First-principles data

crystal, space group, system, theory, net spin moment [μB per atom]
monoclinic AlCuCsF6, "C2, no. 5", with the lattice vectors of CsAgAlF6, PBEsol, 0.1